Computed values

Calculations on a bilayer of H-MoSTe (Te-Mo-S from the bottom) on H-MoSTe (S-Mo-Te from the bottom) sliding from AbA BcB to AbA CaC stacking (sites lettered from the bottom, anions in capitals) with optB86b-vdW (remark: not checked against measurements; sensitive to the choice of valence shells) yield a shear domain wall energy γ_DW from the Frenkel-Kontorova model of 0.837 eV/nm, a FK-model line energy of a tensile stacking boundary of 1.333 eV/nm and a Frenkel–Kontorova width of a tensile-type domain wall of 6.50 nm.
With r2SCAN+rVV10, we obtain for a MoSSe homobilayer with atomic sequence S-Mo-Se-Se-Mo-S from the bottom, on the sliding pathway from AbA BcB to AbA CaC (under +2% biaxial strain, stacking listed bottom to top, anions in uppercase) (remark: not checked against measurements) a shear domain wall energy γ_DW from the Frenkel-Kontorova model of 0.823 eV/nm, a FK-model line energy of a tensile stacking boundary of 1.340 eV/nm and a Frenkel–Kontorova width of a tensile-type domain wall of 6.47 nm.
Calculations on an antiparallel bilayer of Bi2SeTe2 sliding from AbCaB CbAcB to AbCaB AcBaC stacking (sites lettered from the bottom, anions in capitals) with r2SCAN+rVV10 (remark: not checked against measurements) yield a shear domain wall energy γ_DW from the Frenkel-Kontorova model of 0.832 eV/nm, a FK-model line energy of a tensile stacking boundary of 1.356 eV/nm and a Frenkel–Kontorova width of a tensile-type domain wall of 6.29 nm.
Calculations on the AbbA BccB → AbbA CaaC sliding transition in GaSe-type In2SSe bilayers with S faces at the interface (Se-In-In-S below, S-In-In-Se above) (anion positions in capital letters, lowest atomic plane first) with LDA (remark: not checked against measurements) yield a shear domain wall energy γ_DW from the Frenkel-Kontorova model of 0.770 eV/nm, a FK-model line energy of a tensile stacking boundary of 1.292 eV/nm and a Frenkel–Kontorova width of a tensile-type domain wall of 5.04 nm.
With rev-vdW-DF2, we obtain for two parallel MoSi2N4 layers sliding from AbBcBbA BcCaCcB to AbBcBbA CaAbAaC registry (compressed along the stacking direction at 4 GPa, stacking written bottom first, anions in caps) (remark: not checked against measurements) a shear domain wall energy γ_DW from the Frenkel-Kontorova model of 2.233 eV/nm, a FK-model line energy of a tensile stacking boundary of 3.740 eV/nm and a Frenkel–Kontorova width of a tensile-type domain wall of 8.28 nm.